Simulation summary

Crystal	Symmetry	Case	Method	Remark	Result
ordered CdS0.5Se0.5	R3m, rhombohedral	+0.5% biaxial strain parallel to (0001)	PBE+D3	-	hole mass (harmonic mean over directions) 0.205 m_e; energy relative to the unstrained cell 0.369 meV/atom; mean in-plane stress, positive in tension 0.429 GPa
HfWO5	Pmn21, orthorhombic	-1% strain applied along the [100] axis	RPBE	doubtful	hole mass (harmonic mean over directions) 1.582 m_e
clinopyroxene MgGeO3	C2/c, monoclinic	-	GGA-PBE	-	hole mass (harmonic mean over directions) 2.060 m_e
ordered In0.4Al0.6N	R3m, rhombohedral	(0001) plane strained biaxially by +2%, remaining dimensions unchanged	GGA-PBEsol	-	hole mass (harmonic mean over directions) 0.485 m_e; energy relative to the unstrained cell 11.59 meV/atom; mean in-plane stress, positive in tension 7.349 GPa
Tl6SiGeF14	Cmmm, orthorhombic	(100) plane strained biaxially by +2.4%, remaining dimensions unchanged	GGA-PBEsol	doubtful	hole mass (harmonic mean over directions) 1.213 m_e
SnHfSiO6	P2	-1.5% uniaxial strain along [010]	LDA	doubtful	hole mass (harmonic mean over directions) 2.886 m_e
ordered ZnSe0.5Te0.5	Pm, monoclinic	-	SCAN	-	hole mass (harmonic mean over directions) 0.236 m_e
Ca2LaRuO6	R-3	-	AM05	doubtful: the gap is so narrow that the bands may be inverted	hole mass (harmonic mean over directions) 2.582 m_e
Y2Ga2AlInN6	P1	+1.6% biaxial strain in the (001) plane	r²SCAN	-	hole mass (harmonic mean over directions) 1.525 m_e
Si6GeC5	P31m	+2% biaxial strain in the (0001) plane, other dimensions held	GGA-PBE	-	hole mass (harmonic mean over directions) 0.507 m_e; mean in-plane stress, positive in tension 8.621 GPa
ordered Sn0.75Si0.25O2	Cmmm, orthorhombic	-	BLYP	-	hole mass (harmonic mean over directions) 1.616 m_e
SnSSe	Cc	+0.8% uniaxial strain along [010]	GGA-PBEsol	doubtful	hole mass (harmonic mean over directions) 0.440 m_e